K2Se5 [P212121, No. 19] by r2SCAN + SOC → VB spin splitting 29 meV, valence-band linear Rashba/Dresselhaus spin-splitting coefficient 0.19 eV Å, spin splitting of the conduction band 21 meV
Ba3V2N4 [Imma, No. 74] by r²SCAN → mean Ba Bader volume 33.7 Å³, mean V Bader volume 8.7 Å³, mean N Bader volume 16.6 Å³
Mg2PdPt3Si4 [P-4m2, No. 115] by r²SCAN → Bader partial charge averaged over Mg sites 1.66 e, Bader partial charge averaged over Pd sites -0.66 e, Bader partial charge averaged over Pt sites -2.10 e, Bader partial charge averaged over Si sites 0.91 e
Ra2LaPaO6 [Fm-3m, No. 225] by r2SCAN shifted to the HSE06 gap + SOC → long-wavelength index of refraction 1.96, optical dielectric constant 3.85, refractive index at 589 nm 2.00, Vd 40, lowest photon energy with direct absorption coefficient α_dir ≥ 1 μm⁻¹ 5.43 eV, calculated E_onset − Eg 0.94 eV
MnF3 [P-1, No. 2] by r2SCAN+U → modulus of elasticity in shear 20.3 GPa, modulus of elasticity in tension 48.1 GPa, Poisson's ratio σ 0.19, calculated density 3.58 g/cm3, inverse volume compressibility 24.0 GPa, AU 3.7 [experiment: density = 3.66 g/cm³ (triclinic, distorted rhombohedral, powder, X-ray diffraction)]
Ca3NiMnO6 [R-3c, No. 167] by r2SCAN+U shifted to the HSE06 gap → long-wavelength index of refraction 2.07, optical dielectric constant 4.29, refractive index at 589 nm 2.14, long-wavelength refractive-index anisotropy 0.080, optical anisotropy Δn (589 nm) 0.093, Vd 23
Sr(OH)Br [C2/m] by r²SCAN → elastic modulus c44 7.8 GPa, elastic modulus c55 12.9 GPa, elastic modulus c66 9.3 GPa, elastic modulus c15 4.7 GPa, elastic modulus c25 1.2 GPa, elastic modulus c35 1.3 GPa
MgCoRhGa [F-43m, No. 216] by r²SCAN → net magnetic moment μ 0.00 μB/atom
PdRh2Se4 [C2/m, No. 12] by r²SCAN → ε1 at 633 nm -0.26, optical dielectric constant (imaginary part, 633 nm) 20
Ti4SnSiC2 [P-6m2, No. 187] by r²SCAN → mean Ti Bader volume 9.5 Å³, mean Sn Bader volume 25.2 Å³, mean Si Bader volume 21.2 Å³, mean C Bader volume 13.3 Å³
C3H3IO2 [Cmce, No. 64] by r2SCAN + SOC → VB spin splitting 0.00 meV, valence-band linear Rashba/Dresselhaus spin-splitting coefficient 0.00 eV Å, spin splitting of the conduction band 0.00 meV, conduction band spin splitting parameter αc 0.00 eV Å
La3Pt6Ga2 [Im-3m, No. 229] by r²SCAN → shortest Pt–Ga distance 2.61 Å, shortest La–Pt distance 3.12 Å